Calculated properties

| formula | space group | functional | computed offset of the absorption onset above the band gap [eV] | direct absorption onset at α = 10 μm⁻¹ [eV] | direct contribution to the absorption coefficient at 589 nm [per μm] | ideal PCE at 0.5 μm absorber thickness (direct transitions only) [%] |
|---|---|---|---|---|---|---|
| Ba2CrNpS6 | C2/m | r²SCAN shifted to the HSE06 gap | 0.27 | 1.42 | 18 | 23.5 |
| MnSc2ZrS6 | R3 | r²SCAN shifted to the HSE06 gap | 0.13 | 2.48 | 0.00 | 13.6 |
| CsRbInCl3 | C2/m | r²SCAN+rVV10 shifted to the HSE06 gap | 0.61 | 3.00 | 0.00 | 7.0 |
| Ba3ScBi3 | P21/c | r²SCAN+rVV10 shifted to the HSE06 gap | 0.05 | 1.67 | 18 | 30.3 |
| MgIrF6 | P312 | r²SCAN shifted to the HSE06 gap | 0.01 | 3.23 | 0.00 | 5.5 |
| MnP2S6 | R3 | r²SCAN+rVV10 shifted to the HSE06 gap | 0.19 | 1.48 | 27 | 26.4 |
| BiRuO4 | C2/c | r²SCAN shifted to the HSE06 gap | 0.36 | 1.81 | 40 | 21.9 |
| Cs4Re6Se13 | C2/c | r²SCAN+rVV10 shifted to the HSE06 gap | 0.29 | 2.77 | 0.51 | 16.9 |
| CsKVS3 | C2/m | r²SCAN+rVV10 shifted to the HSE06 gap | 0.15 | 3.57 | 0.00 | 14.3 |
| CoFeAlO4 | P41 | r²SCAN+U shifted to the HSE06 gap | 0.08 | 3.15 | 0.00 | 10.2 |
| Eu7H12Cl2 | P-6 | r²SCAN shifted to the HSE06 gap | 0.00 | 2.48 | 0.00 | 15.7 |
| KPt2S3 | R-3m | r²SCAN shifted to the HSE06 gap | 0.03 | 2.56 | 0.00 | 19.0 |